r2SCAN predicts that neutral antisite As on the Cd sublattice (AsCd) in BeCdGe<sub>2</sub>As<sub>4</sub> (I-4, no. 82) (32-atom cell) has an average outward movement of the atoms coordinating the defect site of 0.028 Å and a max. displacement of host atoms of 0.065 Å.